We ran DFT-PBEsol on Ga₃P₂Sb [P3m1] and found that its cell volume per atom is 22.7 Å^3/atom.
We ran DFT-PBEsol on Au3AgIn [P3m1] (remark: doubtful) and found that its mean density of states in a window of roughly ±0.4 eV centred on E_F is 0.309 states/eV per atom.
When In₃As₂Sb [I4̄m2] is calculated with PET-OMat-S (machine-learned potential), the ΔH_f is -0.18 eV/atom.
When Co₃ZnSi₅ [P3m1] is calculated with WC (remark: doubtful: it includes the strain energy of another functional's geometry), the ΔH_f is -0.39 eV/atom.
We ran DFT-PBEsol on Hf₂PtNiSn₂ [R3m] and found that its ΔH_f is -0.84 eV/atom.
We ran DFT-PBE on a H substitutional on O (2-fold site) in Sr₂HfZrO₆ [I4/m] (1 in 18) and found that its substitutional energy is 5.95 eV.
We ran PET-OMat-S (machine-learned potential) on a neutral missing N atom in Fe₈CN [Fm3̄m] (40-atom cell, from the pure elements) and found that its E_f is 1.12 eV.
We ran PET-OMAD-S (machine-learned potential) on a two-dimensional crystal of beta-MoTe₂ (1 layer) (remark: doubtful: it includes the strain energy of another functional's geometry) and found that its ΔH_f is -0.21 eV/atom.
When AsPS₃ [P2₁/c] is calculated with PBE+D3(BJ), the mean interlayer d-spacing is 4.699 Å.
We ran DFT-PBEsol on a two-dimensional crystal of Mo₃Se₂S₄ and found that its EA is 4.15 eV.
We ran DFT-PBE on an In substitutional on Ca in SrCa₂F₆ [I4/mmm] (25% In) (remark: doubtful) and found that its M_tot per cell is 0.375 μ_B and its maximum site-projected spin moment is 0.110 μ_B.
We ran GW (G0W0 from PBEsol) on zinc-blende Sn₀.₅Si₀.₅ and found that its calculated bandgap energy is 0.80 eV.
We ran DFT-PBE on ordered In₀.₅Ga₀.₅P [Cm] (remark: doubtful: it includes the strain energy of another functional's geometry) and found that its ΔH_f is -0.31 eV/atom.
When Cd₂SnSSe₂ [P3m1] is calculated with DFT (LDA) (remark: doubtful), the mean density of states in a window of roughly ±0.4 eV centred on E_F is 0.087 states/eV per atom.
Measurements on CdO (Fm-3m) find a mean surface energy of 0.5 J/m² (rough surface enthalpy from heat of dissolution of powder, heat of solution calorimetry). We ran DFT-PBEsol on the (110) surface of CdO [F-43m] (5.4 Å film) and found that its surface energy γ is 0.84 J m-2.
We ran DFT (r2SCAN) on a two-dimensional crystal of rhombohedral CrCl₃ (2 layers) and found that its EA is 4.95 eV.
When In₂GaSbAs₂ [P3m1] is calculated with PET-OMat-S (machine-learned potential), the cell volume per atom is 30.0 Å^3/atom.
We ran SCAN on the neutral H interstitial in ZrN [P6₃/mmc] (36-atom cell, Zr-rich) (remark: doubtful: it includes the strain energy of another functional's geometry) and found that its E_f is 0.46 eV.
When a neutral missing Nb atom in HfNbW₂C₃ [R3m] (28-atom cell) is calculated with DFT (r2SCAN), the mean density of states in a window of roughly ±0.4 eV centred on E_F is 0.318 states/eV per atom.
When a two-dimensional crystal of HfZrS₂Se₂ [Cm] (2 layers) is calculated with DFT (r2SCAN), the calculated bandgap energy is 0.82 eV.
We ran DFT-PBE on K₂WBr₂Cl₄ [I4/mmm] and found that its D_calc is 3.526 g/cm^3, its ⟨d_NN⟩ is 2.681 Å, its unit-cell parameter a is 7.140 Å, its lattice parameter c is 10.41 Å, its average nearest-neighbor distance for chlorine atoms is 2.377 Å and its average nearest-neighbor distance for bromine atoms is 2.552 Å.
We ran DFT (r2SCAN) on the (0001) surface of MoSnSi [P3212] (9.3 Å film) and found that its surface energy γ is 1.29 J m-2.
When CaCoSi₂O₆ [C2/c] is calculated with PBE+U, the magnetic moment per atom is 0.30 μB/atom.
We ran DFT-PBEsol on a neutral missing Ge atom (site 1 of 4) in ordered Si₀.₅Ge₀.₅ [P1] (32-atom cell) and found that its average outward movement of the atoms coordinating the defect site is -0.303 Å and its largest host-atom relaxation distance is 0.339 Å.